Pt(MeCp)Me3 adsorbed on Si(100)-(2×1), with one H on each dimer atom, coverage 0.85 per nm², intact | ωB97M-V//r2SCAN+rVV10 (remark: not checked against measurements) | electronic adsorption energy ΔE_ads, exothermic negative -0.65 eV
MoO2Cl2(ads) on bare monoclinic-phase ZrO2(-111), coverage 0.75 per nm², intact | rev-vdW-DF2//r2SCAN+rVV10 (remark: not checked against measurements; at best metastable, as a reacted form is lower in r2SCAN+rVV10) | electronic adsorption energy ΔE_ads, exothermic negative -2.47 eV
SiH4 adsorbed on fluorinated α-Al2O3(1-102), with 8.2 terminal F and 8.2 bridging F per nm², coverage 0.82 per nm², intact | rev-vdW-DF2//r2SCAN+rVV10 (remark: not checked against measurements; the surface is metastable, as it has a lower form) | electronic adsorption energy ΔE_ads, exothermic negative -0.18 eV
RuCp2 adsorbed on GaN(0001), with NH2 on three in four of the top Ga atoms and NH3 on the rest, coverage 0.95 per nm², intact | RPBE-D3//r2SCAN+rVV10 (remark: not checked against measurements; the slab has an unscreened polarization field) | electronic adsorption energy ΔE_ads, exothermic negative -0.52 eV
AlClI2* on γ-TiAl(110) with Al termination | RPBE//rev-vdW-DF2 (remark: the same calculation in rev-vdW-DF2 missed its lab check) | adsorbate binding energy (negative = attractive) -1.30 eV | formation energy relative to Al(s), HCl(g), HI(g) and H2(g) -4.04 eV
NF3 adsorbed on the hydroxylated (-111) surface of monoclinic HfO2 carrying 2.3 terminal OH, 2.3 bridging OH and 2.3 H2O per nm², coverage 0.76 per nm², intact | rev-vdW-DF2//r2SCAN+rVV10 (remark: not checked against measurements; at best metastable, as a reacted form is lower in r2SCAN+rVV10) | electronic adsorption energy ΔE_ads, exothermic negative -0.28 eV
Si2Cl6 on Ni/Si-terminated NiSi(111) with 2.6 preadsorbed Si atoms per nm², 1.16 nm² cell | optB88-vdW//rev-vdW-DF2 (remark: the same calculation in rev-vdW-DF2 missed its lab check on clean surfaces) | adsorbate binding energy (negative = attractive) -0.70 eV | adsorption energy penalty vs. the clean surface (positive = weaker binding) 0.00 eV
1,3-dimethylimidazol-2-ylidene adsorbed on 4H-SiC(0001), with one OH on each top Si atom, coverage 1.02 per nm², intact | RPBE-D3//r2SCAN+rVV10 (remark: not checked against measurements; an idealized termination; at best metastable, as a reacted form is lower in r2SCAN+rVV10) | electronic adsorption energy ΔE_ads, exothermic negative -0.65 eV
CF adsorbed on the amorphous SiO2 surface carrying 4.1 OH per square nanometre, coverage 0.69 per nm², intact | r2SCAN+rVV10 (remark: this method missed its lab check; one small patch, and a learned potential made the glass; the surface is metastable, as it has a lower form; at best metastable, as a reacted form is lower in r2SCAN+rVV10) | electronic adsorption energy ΔE_ads, exothermic negative -0.50 eV
HCl on a fluorinated rutile SnO2(110) slab with 4.7 terminal and 4.7 bridging F per square nanometre, coverage 0.78 per nm², intact | RPA@PBEsol//r2SCAN+rVV10 (remark: not checked against measurements; depends on the slab's thickness) | electronic adsorption energy ΔE_ads, exothermic negative -0.15 eV
Al(CH3)3 adsorbed on Al-terminated θ-CuAl2(001) precovered with 1.6 dmap per nm², 1.83 nm² cell, dmap: 1-dimethylamino-2-propoxide | r2SCAN+rVV10//rev-vdW-DF2 (remark: the same calculation in rev-vdW-DF2 missed its lab check on clean surfaces) | adsorbate binding energy (negative = attractive) -0.92 eV
atomic F adsorbed on AlN(10-10), with one NH2 on each top Al and one H on each top N, coverage 1.08 per nm² | RPBE-D3//r2SCAN+rVV10 (remark: not checked against measurements) | electronic adsorption energy ΔE_ads, exothermic negative -2.49 eV | adsorption energy with respect to 1/2 F2(g) -1.51 eV